Calculated properties

Compound, Symmetry, System, Method, Remark, Result
Co3NiSi8, Pm-3m, "In substituting for Si, 1 in 16", PBE, -, ΔE_sub 1.96 eV
tetragonal ordered In0.5Al0.5N, I-42d, "(110) surface plane, film 8.3 angstroms in thickness", HSE06@PBE, -, EA 4.09 eV
trigonal Pb3 S2 Se1, P-3m1, "neutral vacant selenium site, 36-atom supercell, elemental reference states", PBEsol, doubtful, formation energy E_f 2.04 eV
tetragonal Ga2 In1 N4 Y1, I-4, "lead on the yttrium site, 1 of 4 replaced", AM05, doubtful, net spin magnetization integrated over the cell 0.373 μB; highest spin moment of any atom 0.052 μB
monoclinic Pb1 S1 Sn1 Te1, Cm, -, PBEsol, -, V/N 28.2 Å³ per atom
orthorhombic Co2 Fe3 Pt1, Cmmm, -, PBEsol, -, magnetization M 1.85 μ_B/atom
tetragonal Lu1 Ru2 Si2, I4/mmm, "indium on the silicon site, 1 of 10 replaced", PBE, -, "length of lattice vector a 4.195 Å; lattice constant c 9.578 Å; doped-site bond distance d_avg, averaged over the 5 nearest neighbours 2.605 Å; relative change in mean atomic volume 2.904 %"
Fe3Co, Cmmm, "(010) surface, 4.0 Å film", PBEsol, -, work function φ 4.94 eV